Computed values

When the initial uptake of (tert-butyl)phosphine with no inhibitor on bare (100) face of silicon (asymmetric dimers, p(2×2) periodicity) versus noncrystalline HfO2 carrying 6.7 OH groups per square nanometre (partial pressure of the precursor: 10 Pa) is calculated with transition-state theory on optB88-vdW//r2SCAN+rVV10 (no better than guessing on published processes) (remark: r2SCAN+rVV10 missed its lab check on sticking probabilities; first steps on ideal surfaces, not a film's selectivity; one patch of a glass that a learned potential made; the limits are for a further step that takes 1 s or no time; this approach missed its lab check on selectivity; uptake on bare Si may be too low), the lower limit of the log10 uptake rate ratio (bare Si/HfO2) at 400 °C is 3.5, the lower limit of the log10 uptake rate ratio (bare Si/HfO2) at 500 °C is 2.2, the lower limit of the log10 uptake rate ratio (bare Si/HfO2) at 600 °C is 2.0, the high end of the range of log10(rate of uptake on adsorbate-free Si / rate on HfO2) at 400 °C is 14.2, the high end of the range of log10(rate of uptake on adsorbate-free Si / rate on HfO2) at 500 °C is 13.0 and the high end of the range of log10(rate of uptake on adsorbate-free Si / rate on HfO2) at 600 °C is 12.1.